With DFT (PBEsol), we obtain for trigonal SrCu2Te2 (P-3m1, no. 164) (remark: doubtful) a me* of 0.18 m₀.

Calculations on tetragonal AgYSn2 (P4/mmm, no. 123) with r²SCAN-L yield a volume of 23.7 Å^3/atom.